DFT results

## tetragonal PbSrTi<sub>2</sub>O<sub>6</sub> in #123
DFT-r2SCAN results
V/N: 12.1 Å^3/atom

## Ca2Ni4AgSn3 in P-4m2
r2SCAN+rVV10 results
ΔH<sub>f</sub>: -0.30 eV per atom